Simulation summary

## BaDy2CuO5 [Pnma], at 300 K
r2SCAN meta-GGA results
frequency at 50% cumulative lattice thermal conductivity for 100 nm grains: 59 cm-1
frequency at 90% cumulative lattice thermal conductivity for 100 nm grains: 185 cm-1

## Sr4PtTi3O12 [P4/m]
r²SCAN+SOC results
remark: The undoped crystal's own electrons and holes change the coefficient by 10 μV/K or more up to 10¹⁸ per cm³ at 900 K, and the second set's often at heavier doping and lower temperature too. Those values hang on the gap, and on giving electrons and holes the same relaxation time. r2SCAN usually makes a gap too narrow. HSE06 gives these bands a gap of 2.66 eV
undoped Seebeck coefficient α at 900 K (scattering rate ∝ DOS): -824 μV K⁻¹

## ZnMnScS4 [Imma]
r2SCAN meta-GGA results
r.m.s. amplitude of vibration of zinc parallel to the a axis at 298 K: 0.103 Å
rms displacement of Zn along the b axis at 298 K: 0.107 Å
rms displacement of Zn along c at 298 K: 0.102 Å
r.m.s. amplitude of vibration of manganese parallel to the a axis at 298 K: 0.103 Å
rms displacement of Mn along the b axis at 298 K: 0.095 Å
rms displacement of Mn along c at 298 K: 0.086 Å

## GaSnSbO6 [P-31c], mobile holes (h⁺)
r²SCAN+SOC results
remark: The holes are so heavy that they may hop rather than move in bands, which the calculation assumes
thermopower S with 1e+18 carriers/cm³ at 600 K: 924 μV K⁻¹
thermopower S with 1e+19 carriers/cm³ at 600 K: 725 μV K⁻¹
thermopower S with 1e+20 carriers/cm³ at 600 K: 527 μV K⁻¹
thermopower S with 1e+21 carriers/cm³ at 600 K: 328 μV K⁻¹